DFT results

r2SCAN run on ordered HgS0.25Te0.75 in P3m1, No. 156 finished: frequency of the lowest Γ-point optical mode (negative values denote imaginary frequencies) = 14.03 cm^-1
EAM (force field) run on Pt2Ag3 in I4/mmm finished: K0 = 150 GPa
MS1 run on V2AgScO7 in C2, No. 5 finished: computed energy gap = 2.23 eV
HSE06 run on Pd6CuAuIn2 in P-1 finished: computed energy gap = 0.00 eV
HSE06@PBE run on AgSb2BiSe6, isolated sheet (remark: doubtful) finished: electron affinity = 4.62 eV
r²SCAN+D3(BJ) run on C2As2F12N2Te4 in P21/c, at 8 GPa finished: unit-cell parameter a = 5.568 angstrom, length of lattice vector b = 9.696 angstrom, c-axis length = 12.47 angstrom, mass per unit volume = 4.895 g/cm3, average nearest-neighbor distance ⟨dNN⟩ = 1.790 angstrom, minimum distance from C to its nearest neighbors = 1.155 angstrom
r²SCAN+D3(BJ) run on Ti2TaSe4Te2 in P3m1, No. 156, biaxial ε∥ = -2%, (0001) plane finished: computed energy gap = 0.00 eV
LAK run on NbCs2O3F in I4mm, No. 107 finished: hole effective mass (harmonic mean over directions) = 1.737 m0
vdW-DF3-opt2 run on Al5RhZr in P4/mmm, No. 123 finished: V/N = 17.0 Å³/atom
r²SCAN-L run on Sn2InLu in P4/nmm, No. 129, sheared by +1.5% between the [110] and [001] axes finished: D(E) averaged from about 0.2 eV below to about 0.2 eV above EF = 0.432 states/eV per atom
PBEsol run on AlPtCoTa in F-43m, No. 216 finished: net magnetization = 0.30 μB/atom
PET-OMat-S (machine-learned potential) run on Ta5HfSi4 in P4/m, No. 83 finished: V/N = 16.2 Å³/atom